{"compound": "Cr₂Ir", "space_group": "Fd3̄m", "system": "+0.5% biaxial strain in the (001) plane", "method": "GGA-PBEsol", "density of states within about 0.2 eV of the Fermi level [states/eV per atom]": 0.769, "energy relative to the unstrained cell [meV/atom]": 0.965, "mean in-plane stress, positive in tension [GPa]": 2.512}
{"compound": "Hf₂CrAg", "space_group": "P4/mmm", "method": "vdW-DF3-opt2", "density of states within about 0.2 eV of the Fermi level [states/eV per atom]": 0.930, "mean Fermi velocity [10⁵ m/s]": 3.188}
{"compound": "Al₈GaSi", "space_group": "P1", "method": "GAM", "density of states within about 0.2 eV of the Fermi level [states/eV per atom]": 0.371}
{"compound": "TaMo₇", "space_group": "P4/mmm", "system": "-2.4% uniaxial strain along [110]", "method": "TPSS", "remark": "doubtful", "density of states within about 0.2 eV of the Fermi level [states/eV per atom]": 0.501}
{"compound": "Ce₃Co₂Zn₂", "space_group": "C2/m", "system": "at 9 GPa", "method": "GGA-PBEsol", "density of states within about 0.2 eV of the Fermi level [states/eV per atom]": 1.448}
{"compound": "Y2Cr2C3", "space_group": "C2/m", "method": "HSE", "density of states within about 0.2 eV of the Fermi level [states/eV per atom]": 0.431}
{"compound": "NaPtTl2F6", "space_group": "I4/mmm", "method": "r²SCAN", "density of states within about 0.2 eV of the Fermi level [states/eV per atom]": 0.511}
{"compound": "Ca₂LaInSi", "space_group": "I4mm", "system": "-0.5% biaxial strain in the (001) plane", "method": "HSE", "density of states within about 0.2 eV of the Fermi level [states/eV per atom]": 0.710}